Computed values

Compound; Case; Functional; Remark; Result
hydrogen interstitial (H_i) in amorphous In-W oxide with In:W = 5:1; mean over samples; r2SCAN + transition-state theory; "a learned potential made the glass; the activation energy is too high, to judge by measurements on In-Ga-Zn oxides"; activation energy of the defect's diffusivity (charge +1, 100 to 400 °C) 1.26 eV
interstitial H in amorphous In-Si-Zn oxide (In:Si:Zn = 3:1:2); 145-atom sample no. 3; HSE06 (relaxed in HSE06) + transition-state theory with r2SCAN prefactors; "a learned potential made the glass; the activation energy is too high, to judge by measurements on In-Ga-Zn oxides"; "activation energy of the defect's diffusivity (charge +1, 100 to 400 °C) 1.13 eV; log10 of the diffusivity's Arrhenius prefactor in cm²/s (charge +1, 100 to 400 °C) -1.8"
an O vacancy in amorphous In-Ga-Zn oxide (In:Ga:Zn = 3:1:1); 168-atom sample no. 7; HISS + transition-state theory with r2SCAN prefactors; "a learned potential made the glass; not checked against measurements; corrected for the glass's own relaxation"; "activation energy of the defect's diffusivity (charge +2, 100 to 400 °C) 1.34 eV; log10 of the diffusivity's Arrhenius prefactor in cm²/s (charge +2, 100 to 400 °C) -0.2"
interstitial H in amorphous In-Ga-Zn oxide (In:Ga:Zn = 5:1:6); 162-atom sample no. 6; HISS + transition-state theory with r2SCAN prefactors; "a learned potential made the glass; the activation energy is too high, to judge by measurements"; "activation energy of the defect's diffusivity (charge +1, 100 to 400 °C) 0.89 eV; log10 of the diffusivity's Arrhenius prefactor in cm²/s (charge +1, 100 to 400 °C) -2.2"